First-principles data

At the PBEsol+D3(BJ) level, a nanosheet of BiSbTe<sub>3</sub> [No. 160] (number of layers: 1) shows a cleavage energy E<sub>cl</sub> of 0.8 J/m².
According to r2SCAN+rVV10, the HfZr<sub>2</sub>CN<sub>2</sub>(001) surface [No. 71] (9.8 Å thin film) has a calculated E<sub>g</sub> of 0.0 eV.
At the rVV10 level, a (110)-oriented surface of gray tin (Sn) (hydrogen-terminated film, 11.7 Å thick) (remark: doubtful: it includes the strain energy of another functional's geometry) shows a surface formation energy with respect to the bulk and H<sub>2</sub> molecules of 0.654 J/m².
According to GGA-PBEsol, the point defect Pd<sub>Cu</sub> in Cu<sub>2</sub>CdSnTe<sub>4</sub> [No. 121] (sublattice concentration 1/8) has a cell length a of 6.218 angstrom, a lattice parameter c of 12.31 angstrom, an average of the 4 shortest interatomic distances from the doping site of 2.607 angstrom and a ΔV<sub>atom</sub>/V<sub>atom</sub> of 0.417 %.
At the GGA-PBEsol level, the Lu<sub>2</sub>Si<sub>2</sub>O<sub>7</sub>(110) surface [No. 12] (15.9 Å thin film) shows an EA of 2.6 eV.
According to optB88-vdW, the ordered Mg<sub>0.2</sub>Hg<sub>0.6</sub>Zn<sub>0.2</sub>Te(100) surface [No. 44] (9.1 Å thin film) has an EA of 4.0 eV.
According to GGA-PBEsol, the bcc Ta(111) surface (5.7 Å thin film) has a specific surface energy of 3.0 J/m². Experiment gives Ta (bcc, Im-3m) a mean surface energy of 2.8 J/m².
At the PET-OMat-S (machine-learned potential) level, the neutral point defect V<sub>Te</sub> (site 1 of 2) in ordered CdS<sub>0.25</sub>Se<sub>0.25</sub>Te<sub>0.5</sub> [No. 156] (32-atom cell, chemical potentials of the pure elements) shows a ΔE<sub>f</sub> of 2.3 eV.